DFT results

Task: estimate the r2SCAN+rVV10 with HSE06 band edges result for ZnGeAs₂(101) [I4̄2d] covered by SrBi₂Ta₂O₉(110) [Cmc2₁], lattice match 3.
Answer: valence-band edge of SrBi₂Ta₂O₉ above that of ZnGeAs₂ -3.31 eV and conduction-band edge of SrBi₂Ta₂O₉ above that of ZnGeAs₂ -0.594 eV

Task: estimate the r2SCAN+rVV10 with HSE06 band edges result for SnTe(110) [Fm3̄m] covered by InAs(110) [F4̄3m].
Answer: valence-band edge of InAs above that of SnTe -0.824 eV and conduction-band edge of InAs above that of SnTe -0.787 eV

Task: estimate the r2SCAN+rVV10 with HSE06 band edges result for the Hf(101̄0) [P6₃/mmc]/Ba₂ZrS₄(001) [I4/mmm] contact (remark: this method failed a lab check: a barrier's change between two metals on one substrate).
Answer: electron injection barrier -0.974 eV and hole injection barrier 2.34 eV

Q: What does r2SCAN+rVV10 give for a Ge(110) [Fd3̄m]/CuInS₂(110) [I4̄2d] junction?
A: The work of separation is 1.68 J m-2, the d_min (film–substrate) is 2.33 Å and the interfacial dipole is 0.00360 eV.